Computed values

YAl₃C₃ (P6₃/mmc), holes by HSE06 + spin-orbit coupling -> largest ratio of power factor to scattering time at 600 K with a thermopower of at least 100 μV/K in magnitude 11 ×10¹⁰ W/(m K² s)
Ba₂SrTe₃ (P-3m1), holes by HSE06 + spin-orbit coupling -> (PF/τ)_max (600 K) 16 ×10¹⁰ W/(m K² s), (PF/τ)_max (900 K) 28 ×10¹⁰ W/(m K² s)
CaNb₂O₃(PO₄)₂ (C2/c), holes by r2SCAN + spin-orbit coupling (remark: The holes are so heavy that they may hop rather than move in bands, which the calculation assumes) -> (PF/τ)_max (600 K) 7.7 ×10¹⁰ W/(m K² s), (PF/τ)_max (900 K) 9.7 ×10¹⁰ W/(m K² s)
AlSe (P63/mmc), holes by HSE06 + spin-orbit coupling -> (PF/τ)_max (600 K) 21 ×10¹⁰ W/(m K² s), (PF/τ)_max (900 K) 33 ×10¹⁰ W/(m K² s)
HgCd₄S₅ (R3m), holes by r2SCAN + spin-orbit coupling (remark: The undoped crystal's own electrons and holes change the coefficient by 10 μV/K or more up to 10¹⁸ per cm³ at 900 K, and the second set's often at heavier doping and lower temperature too. Those values hang on the gap, and on giving electrons and holes the same relaxation time. r2SCAN usually makes a gap too narrow. HSE06 gives these bands a gap of 1.54 eV) -> (PF/τ)_max (900 K) 27 ×10¹⁰ W/(m K² s)
Al₅C₃N (P6₃/mmc), mobile electrons by r2SCAN + spin-orbit coupling -> (PF/τ)_max (300 K) 9.2 ×10¹⁰ W/(m K² s), (PF/τ)_max (600 K) 27 ×10¹⁰ W/(m K² s), (PF/τ)_max (900 K) 46 ×10¹⁰ W/(m K² s)
thallium indium sulfide-III (P6₃/mmc), holes by r2SCAN + spin-orbit coupling (remark: The undoped crystal's own electrons and holes change the coefficient by 10 μV/K or more up to 10¹⁸ per cm³ at 600 K and up to 10¹⁹ at 900 K, and the second set's often at heavier doping and lower temperature too. Those values hang on the gap, and on giving electrons and holes the same relaxation time. r2SCAN usually makes a gap too narrow. HSE06 gives these bands a gap of 0.82 eV) -> (PF/τ)_max (900 K) 30 ×10¹⁰ W/(m K² s)
ZnH₂C₄O₄ (C2/c), holes by r2SCAN + spin-orbit coupling (remark: The holes are so heavy that they may hop rather than move in bands, which the calculation assumes) -> (PF/τ)_max (600 K) 12 ×10¹⁰ W/(m K² s), (PF/τ)_max (900 K) 12 ×10¹⁰ W/(m K² s)
WMoS₄ (P-3m1), holes by r2SCAN + spin-orbit coupling (remark: The undoped crystal's own electrons and holes change the coefficient by 10 μV/K or more up to 10¹⁸ per cm³ at 900 K, and the second set's often at heavier doping and lower temperature too. Those values hang on the gap, and on giving electrons and holes the same relaxation time. r2SCAN usually makes a gap too narrow. HSE06 gives these bands a gap of 1.33 eV) -> largest ratio of power factor to scattering time at 300 K with a thermopower of at least 100 μV/K in magnitude 2.4 ×10¹⁰ W/(m K² s), largest ratio of power factor to scattering time at 600 K with a thermopower of at least 100 μV/K in magnitude 8.2 ×10¹⁰ W/(m K² s), largest ratio of power factor to scattering time at 900 K with a thermopower of at least 100 μV/K in magnitude 21 ×10¹⁰ W/(m K² s)
Ti2Pt2InSb (I-42d), electrons by HSE06 + spin-orbit coupling -> (PF/τ)_max (300 K) 13 ×10¹⁰ W/(m K² s), (PF/τ)_max (600 K) 30 ×10¹⁰ W/(m K² s), (PF/τ)_max (900 K) 43 ×10¹⁰ W/(m K² s)
Hf2TlC (P63/mmc), holes by HSE06 + spin-orbit coupling -> (PF/τ)_max (300 K) 1.3 ×10¹⁰ W/(m K² s), (PF/τ)_max (600 K) 3.5 ×10¹⁰ W/(m K² s), (PF/τ)_max (900 K) 6.2 ×10¹⁰ W/(m K² s)
MgS (magnesium monosulfide) (R3m), mobile electrons by HSE06 + spin-orbit coupling -> largest ratio of power factor to scattering time at 600 K with a thermopower of at least 100 μV/K in magnitude 4.8 ×10¹⁰ W/(m K² s), largest ratio of power factor to scattering time at 900 K with a thermopower of at least 100 μV/K in magnitude 10 ×10¹⁰ W/(m K² s)
WMo₂Se₆ (P3m1), holes by r2SCAN + spin-orbit coupling (remark: The undoped crystal's own electrons and holes change the coefficient by 10 μV/K or more up to 10¹⁸ per cm³ at 900 K, and the second set's often at heavier doping and lower temperature too. Those values hang on the gap, and on giving electrons and holes the same relaxation time. r2SCAN usually makes a gap too narrow. HSE06 gives these bands a gap of 1.30 eV) -> (PF/τ)_max (300 K) 4.9 ×10¹⁰ W/(m K² s), (PF/τ)_max (600 K) 12 ×10¹⁰ W/(m K² s), (PF/τ)_max (900 K) 25 ×10¹⁰ W/(m K² s)
C₁₀H₁₂N₂O₄Zn (P2/c), mobile electrons by r2SCAN + spin-orbit coupling (remark: The electrons are so heavy that they may hop rather than move in bands, which the calculation assumes) -> (PF/τ)_max (300 K) 7.5 ×10¹⁰ W/(m K² s), (PF/τ)_max (600 K) 7.2 ×10¹⁰ W/(m K² s), (PF/τ)_max (900 K) 5.8 ×10¹⁰ W/(m K² s)
ZnS (zinc(II) sulfide) (P3m1), mobile electrons by r2SCAN + spin-orbit coupling -> (PF/τ)_max (300 K) 1.5 ×10¹⁰ W/(m K² s), (PF/τ)_max (600 K) 4.4 ×10¹⁰ W/(m K² s), (PF/τ)_max (900 K) 7.8 ×10¹⁰ W/(m K² s)
Gd2S3-type Sc2O3 (Pnma), holes by r2SCAN + spin-orbit coupling -> (PF/τ)_max (900 K) 45 ×10¹⁰ W/(m K² s)
YAg2ScO4 (P-3m1), electrons by HSE06 + spin-orbit coupling -> largest ratio of power factor to scattering time at 600 K with a thermopower of at least 100 μV/K in magnitude 11 ×10¹⁰ W/(m K² s), largest ratio of power factor to scattering time at 900 K with a thermopower of at least 100 μV/K in magnitude 25 ×10¹⁰ W/(m K² s)
SrCaMgF₆ (P-31c), holes by HSE06 + spin-orbit coupling (remark: The holes are so heavy that they may hop rather than move in bands, which the calculation assumes) -> (PF/τ)_max (300 K) 12 ×10¹⁰ W/(m K² s)
LuAl₃C₃ (P6₃/mmc), holes by r2SCAN + spin-orbit coupling (remark: The undoped crystal's own electrons and holes change the coefficient by 10 μV/K or more up to 10¹⁹ per cm³ at 600 K and up to 10²⁰ at 900 K, and the second set's often at heavier doping and lower temperature too. Those values, of which some even have their sign reversed, hang on the gap, and on giving electrons and holes the same relaxation time. r2SCAN usually makes a gap too narrow. HSE06 gives these bands a gap of 0.70 eV) -> (PF/τ)_max (300 K) 5.4 ×10¹⁰ W/(m K² s), (PF/τ)_max (600 K) 17 ×10¹⁰ W/(m K² s), (PF/τ)_max (900 K) 31 ×10¹⁰ W/(m K² s)
CaTa2O6 (Pnma), holes by r2SCAN + spin-orbit coupling (remark: The holes are so heavy that they may hop rather than move in bands, which the calculation assumes) -> (PF/τ)_max (300 K) 11 ×10¹⁰ W/(m K² s)
red zinc diphosphide, holes by HSE06 + spin-orbit coupling -> (PF/τ)_max (600 K) 36 ×10¹⁰ W/(m K² s), (PF/τ)_max (900 K) 46 ×10¹⁰ W/(m K² s)
ZnPtTeO₆ (P-31c), mobile electrons by HSE06 + spin-orbit coupling -> (PF/τ)_max (300 K) 11 ×10¹⁰ W/(m K² s), (PF/τ)_max (600 K) 23 ×10¹⁰ W/(m K² s), (PF/τ)_max (900 K) 31 ×10¹⁰ W/(m K² s)
LSO (lutetium orthosilicate), holes by r2SCAN + spin-orbit coupling (remark: The holes are so heavy that they may hop rather than move in bands, which the calculation assumes) -> (PF/τ)_max (900 K) 8.9 ×10¹⁰ W/(m K² s)
BiSbTe3 (P2/m), electrons by HSE06 + spin-orbit coupling -> largest ratio of power factor to scattering time at 600 K with a thermopower of at least 100 μV/K in magnitude 9.7 ×10¹⁰ W/(m K² s), largest ratio of power factor to scattering time at 900 K with a thermopower of at least 100 μV/K in magnitude 11 ×10¹⁰ W/(m K² s)
Sb₄S₃ (R-3m), mobile electrons by HSE06 + spin-orbit coupling -> (PF/τ)_max (300 K) 17 ×10¹⁰ W/(m K² s), (PF/τ)_max (600 K) 28 ×10¹⁰ W/(m K² s), (PF/τ)_max (900 K) 34 ×10¹⁰ W/(m K² s)
C₁₂H₁₆Br₂N₂Na₂O₇S₂ (C2), mobile electrons by r2SCAN + spin-orbit coupling (remark: The electrons are so heavy that they may hop rather than move in bands, which the calculation assumes) -> (PF/τ)_max (600 K) 9.0 ×10¹⁰ W/(m K² s), (PF/τ)_max (900 K) 7.8 ×10¹⁰ W/(m K² s)
4H-germanium (P6₃/mmc), mobile electrons by HSE06 + spin-orbit coupling -> largest ratio of power factor to scattering time at 300 K with a thermopower of at least 100 μV/K in magnitude 22 ×10¹⁰ W/(m K² s)
Ba2AuInO4 (P4/mmm), holes by HSE06 + spin-orbit coupling -> (PF/τ)_max (300 K) 6.3 ×10¹⁰ W/(m K² s)
SnNS (P2₁/c), mobile electrons by r2SCAN + spin-orbit coupling -> (PF/τ)_max (600 K) 59 ×10¹⁰ W/(m K² s), (PF/τ)_max (900 K) 100 ×10¹⁰ W/(m K² s)
Ca₁₁Si₄O₁₈S (I4/mmm), holes by HSE06 + spin-orbit coupling (remark: The holes are so heavy that they may hop rather than move in bands, which the calculation assumes) -> (PF/τ)_max (300 K) 5.7 ×10¹⁰ W/(m K² s), (PF/τ)_max (600 K) 5.2 ×10¹⁰ W/(m K² s), (PF/τ)_max (900 K) 6.7 ×10¹⁰ W/(m K² s)
Bi4Se3S3 (Pmc21), holes by HSE06 + spin-orbit coupling -> (PF/τ)_max (600 K) 12 ×10¹⁰ W/(m K² s), (PF/τ)_max (900 K) 23 ×10¹⁰ W/(m K² s)
Sr₂Al₆O₁₁ (Pnnm), holes by HSE06 + spin-orbit coupling (remark: The holes are so heavy that they may hop rather than move in bands, which the calculation assumes) -> (PF/τ)_max (300 K) 3.0 ×10¹⁰ W/(m K² s), (PF/τ)_max (600 K) 2.3 ×10¹⁰ W/(m K² s), (PF/τ)_max (900 K) 2.2 ×10¹⁰ W/(m K² s)